| crystal | symmetry | theory | surface energy γ [J/m^2] |
|---|---|---|---|
| In$_{2}$SiO$_{5}$(112) surface | I4$_{1}$/amd | DFT-r2SCAN | 1.24 |
| LiPd$_{6}$In$_{8}$(110) surface | Pm$\bar{3}$m | DFT-r2SCAN | 0.77 |
| Li$_{2}$MgGeTe$_{4}$(112) surface | I$\bar{4}$ | r²SCAN+rVV10 | 0.49 |
| Ti$_{2}$TaGe$_{2}$(111) surface | P4/mbm | DFT-r2SCAN | 2.07 |
| PdIn$_{6}$Sn$_{2}$(031) surface | Amm2 | r²SCAN+rVV10 | 0.68 |
| Rh$_{6}$In$_{2}$Si(211) surface | Fm$\bar{3}$m | DFT-r2SCAN | 1.59 |
| Ga$_{2}$AlAsSe$_{3}$(001) surface | Cm | DFT-r2SCAN | 0.50 |
| Ti$_{3}$Ru$_{4}$Si(10$\bar{1}$0) surface | R$\bar{3}$m | DFT-r2SCAN | 3.00 |